First-principles data

Formula	System	Method	Remark	Solution energy (taking up monoclinic ZrO2 and giving off monoclinic HfO2) [eV per Zr]
substrate-free HfO₂ film 6 cation layers thick, cut parallel to the (-111) plane of the monoclinic P21/c crystal	bare, doped with 1 Zr for Hf per 44 Å² cell, dopants in the middle layers	one-shot HSE06 on r²SCAN+rVV10 orbitals and geometries	not checked against measurements	0.001